Simulation summary

## hydroxylated wurtzite ZnO(0001) (5.6 bridging OH/nm²), S atom (bonded to 2 H, and to Zn of the surface) of intact adsorbed H2S, adsorption density 0.92 nm⁻²
r2SCAN on r2SCAN+rVV10 geometries results
remark: the slab has an unscreened polarization field; at best metastable, as a reacted form is lower; a bond of the surface opens
S Bader charge (ground state): 0.01 e
final-state partial charge on S from Bader analysis, including the charge of the core hole: -0.08 e
increase in the adsorbate's Bader electron population with the core hole (an overestimate of the charge transfer): 0.30

## monoclinic hafnium(IV) oxide (P2_1/c), sulfur–titanium defect pair (SO–TiHf), charge +2, on the O site with 3 Hf at 2.04 to 2.14 Å, atom: S with 1 O at 1.68 Å, 1 Ti at 2.33 Å and 5 Hf at 2.71 to 3.33 Å, part of the defect
r²SCAN results
net Bader charge on S in the ground state: -0.01 e

## molybdenite (moly disulfide) (P6_3/mmc), titanium–vacancy defect pair (TiMo–VS), 2H polytype, at the measured lattice, charge -2, atom: S with 1 Ti at 2.37 Å and 2 Mo at 2.37 Å, 2.4 Å from the defect
r²SCAN results
remark: the vacancy's electrons may be shared out unevenly
net Bader charge on S in the ground state: -0.79 e
defect-induced change in the Bader charge on sulfur: -0.17 e